{"formula": "WCu7", "sg": "Fm-3m", "xc": "DFT-HSE06", "formation enthalpy [eV atom⁻¹]": 0.4}
{"formula": "CaMgCu₂As₂", "sg": "P-3m1, #164", "xc": "DFT (LDA)", "formation enthalpy [eV atom⁻¹]": -0.6}
{"formula": "Nb2Ti2BiSb", "sg": "I4mm", "xc": "DFT-PBEsol", "formation enthalpy [eV atom⁻¹]": -0.1}
{"formula": "ordered Y₂Hf₁.₅Zr₁.₅O₉", "sg": "Cm, #8", "xc": "DFT-PBEsol", "formation enthalpy [eV atom⁻¹]": -3.5}
{"formula": "HfZr₂C₂", "sg": "P3m1, #156", "xc": "MS1", "remark": "doubtful: it includes the strain energy of another functional's geometry", "formation enthalpy [eV atom⁻¹]": -0.8}
{"formula": "Zr₂C", "sg": "P-3m1, #164", "xc": "MS2", "remark": "doubtful: it includes the strain energy of another functional's geometry", "formation enthalpy [eV atom⁻¹]": -0.7}
{"formula": "ordered NbW₀.₂₅Mo₀.₇₅", "sg": "I4/mmm, #139", "case": "50% unlike-species pairs, I4/mmm ordering", "xc": "DFT-PBEsol", "formation enthalpy [eV atom⁻¹]": -0.1}
{"formula": "PbSiO₄", "sg": "F-43m, #216", "xc": "DFT-r2SCAN", "formation enthalpy [eV atom⁻¹]": -1.6}
{"formula": "Rh₇Sn₃", "sg": "C2/m, #12", "xc": "AM05", "remark": "doubtful: it includes the strain energy of another functional's geometry", "formation enthalpy [eV atom⁻¹]": -0.3}
{"formula": "Ti₂ZnGa₃", "sg": "Cmmm, #65", "xc": "DFT (LDA)", "remark": "doubtful: it includes the strain energy of another functional's geometry", "formation enthalpy [eV atom⁻¹]": -0.5}
{"formula": "Pb3ZnSe4", "sg": "P-43m", "xc": "DFT-PBEsol", "formation enthalpy [eV atom⁻¹]": -0.3}
{"formula": "Y₂IrCu₃", "sg": "R-3m, #166", "xc": "PET-OMat-S (machine-learned potential)", "formation enthalpy [eV atom⁻¹]": -0.4}
{"formula": "BaCu₂Si", "sg": "Pmmn, #59", "xc": "WC", "remark": "doubtful: it includes the strain energy of another functional's geometry", "formation enthalpy [eV atom⁻¹]": -0.3}
{"formula": "CaNi₄In₂Sn", "sg": "R-3m, #166", "xc": "PET-OMat-S (machine-learned potential)", "formation enthalpy [eV atom⁻¹]": -0.1}
{"formula": "TaTi2O6", "sg": "P-31c", "xc": "DFT-r2SCAN", "formation enthalpy [eV atom⁻¹]": -3.2}
{"formula": "VPb₂", "sg": "P6₂22, #180", "xc": "AM05", "remark": "not the ground state; doubtful: it includes the strain energy of another functional's geometry", "formation enthalpy [eV atom⁻¹]": 0.6}
{"formula": "Ag₂GeSSe₂", "sg": "Cmc2₁, #36", "xc": "DFT-HSE06", "formation enthalpy [eV atom⁻¹]": -0.3}
{"formula": "Lu₃As₂Se", "sg": "P-3m1, #164", "xc": "MS-B86bl", "remark": "doubtful: the cell isn't fully relaxed", "formation enthalpy [eV atom⁻¹]": -1.6}
{"formula": "B₂PN", "sg": "Pm, #6", "xc": "DFT (LDA)", "remark": "doubtful: it includes the strain energy of another functional's geometry", "formation enthalpy [eV atom⁻¹]": -0.3}
{"formula": "ordered HgSe₀.₈Te₀.₂", "sg": "P3m1, #156", "xc": "DFT-r2SCAN", "formation enthalpy [eV atom⁻¹]": -0.2}
{"formula": "HfZrSiGe", "sg": "P21/m", "xc": "DFT-r2SCAN", "formation enthalpy [eV atom⁻¹]": -0.8}
{"formula": "AgAlSiTe2Se2", "sg": "C2", "case": "C2 order with 33% unlike pairs", "xc": "rSCAN", "remark": "doubtful: it includes the strain energy of another functional's geometry", "formation enthalpy [eV atom⁻¹]": -0.4}
{"formula": "YZrPt₂", "sg": "P4/mmm, #123", "xc": "RPA@r²SCAN", "formation enthalpy [eV atom⁻¹]": -1.1}
{"formula": "NbPt₈", "sg": "I4/mmm, #139", "xc": "DFT-PBEsol", "formation enthalpy [eV atom⁻¹]": -0.4}
{"formula": "NiVSb₂", "sg": "P6₃/mmc, #194", "xc": "DFT-r2SCAN", "formation enthalpy [eV atom⁻¹]": -0.1}
{"formula": "HfAu₅Zn₄", "sg": "P4/mmm, #123", "xc": "DFT-r2SCAN", "formation enthalpy [eV atom⁻¹]": -0.3}
{"formula": "ZrTa₃O₆", "sg": "R-3, #148", "xc": "DFT-HSE06", "formation enthalpy [eV atom⁻¹]": -2.8}
{"formula": "Ga₂GeO₅", "sg": "Cmcm, #63", "xc": "DFT (LDA)", "remark": "doubtful: it includes the strain energy of another functional's geometry", "formation enthalpy [eV atom⁻¹]": -2.1}
{"formula": "Pd6NiIn2", "sg": "C2/m", "xc": "PET-OMat-S (machine-learned potential)", "formation enthalpy [eV atom⁻¹]": -0.3}
{"formula": "SrNbPS₂", "sg": "P4/mmm, #123", "xc": "SevenNet-l3i5 (machine-learned potential)", "formation enthalpy [eV atom⁻¹]": -1.1}
{"formula": "Ca₂Pt₂GaSn₃", "sg": "Cm, #8", "xc": "DFT-r2SCAN", "formation enthalpy [eV atom⁻¹]": -0.8}
{"formula": "Mg2Cd2ZnS5", "sg": "P1", "case": "P1 order with 60% unlike pairs", "xc": "DFT-PBEsol", "formation enthalpy [eV atom⁻¹]": -1.0}